MoInSbO6 (space group P42nm) was studied in r²SCAN, where its one-dimensional rms displacement of In atoms at 0 K equals 0.032 Å, its one-dimensional rms displacement of Mo atoms at 0 K equals 0.030 Å, its one-dimensional rms displacement of Sb atoms at 0 K equals 0.028 Å and its one-dimensional rms displacement of O atoms at 0 K equals 0.054 Å.

Ni3Nb3C (space group Fd-3m) was studied in r²SCAN, where its one-dimensional rms displacement of Nb atoms at 0 K equals 0.037 Å, its one-dimensional rms displacement of Ni atoms at 0 K equals 0.042 Å and its one-dimensional rms displacement of C atoms at 0 K equals 0.051 Å.

Hf3Sr2O8 (space group C2/m) was studied in r²SCAN, where its one-dimensional rms displacement of Sr atoms at 0 K equals 0.039 Å, its one-dimensional rms displacement of Hf atoms at 0 K equals 0.029 Å and its one-dimensional rms displacement of O atoms at 0 K equals 0.055 Å.

Within r2SCAN+rVV10, LaSe2 (space group P21/c) is found to have a one-dimensional rms displacement of La atoms at 0 K of 0.036 Å and a one-dimensional rms displacement of Se atoms at 0 K of 0.043 Å.

Sc2Se2S (space group Immm) was studied in r²SCAN, where its one-dimensional rms displacement of Sc atoms at 0 K equals 0.047 Å, its one-dimensional rms displacement of Se atoms at 0 K equals 0.041 Å and its one-dimensional rms displacement of S atoms at 0 K equals 0.055 Å.

Within r2SCAN+U, NaMnO2 (space group Pmmn) is found to have a one-dimensional rms displacement of Na atoms at 0 K of 0.059 Å, a one-dimensional rms displacement of Mn atoms at 0 K of 0.039 Å and a one-dimensional rms displacement of O atoms at 0 K of 0.055 Å.

Within r²SCAN, PdGeS (space group Pca21) is found to have a one-dimensional rms displacement of Pd atoms at 0 K of 0.033 Å, a one-dimensional rms displacement of Ge atoms at 0 K of 0.038 Å and a one-dimensional rms displacement of S atoms at 0 K of 0.046 Å.

Zn2P2Se6 (space group R-3) was studied in r2SCAN+rVV10, where its one-dimensional rms displacement of Zn atoms at 0 K equals 0.057 Å, its one-dimensional rms displacement of P atoms at 0 K equals 0.047 Å and its one-dimensional rms displacement of Se atoms at 0 K equals 0.045 Å.

Within r2SCAN+U+rVV10, CdCl2-type MnCl2 is found to have a one-dimensional rms displacement of Mn atoms at 0 K of 0.053 Å and a one-dimensional rms displacement of Cl atoms at 0 K of 0.058 Å.

SnCaS3 (space group R-3) was studied in r²SCAN, where its one-dimensional rms displacement of Ca atoms at 0 K equals 0.054 Å, its one-dimensional rms displacement of Sn atoms at 0 K equals 0.038 Å and its one-dimensional rms displacement of S atoms at 0 K equals 0.054 Å.

La2ZnIrO6 (space group P21/c) was studied in r²SCAN, where its one-dimensional rms displacement of La atoms at 0 K equals 0.034 Å, its one-dimensional rms displacement of Zn atoms at 0 K equals 0.041 Å, its one-dimensional rms displacement of Ir atoms at 0 K equals 0.026 Å and its one-dimensional rms displacement of O atoms at 0 K equals 0.058 Å.

Within r²SCAN, apatite Ca5P3O12F is found to have a one-dimensional rms displacement of Ca atoms at 0 K of 0.049 Å, a one-dimensional rms displacement of P atoms at 0 K of 0.040 Å, a one-dimensional rms displacement of O atoms at 0 K of 0.061 Å and a one-dimensional rms displacement of F atoms at 0 K of 0.070 Å.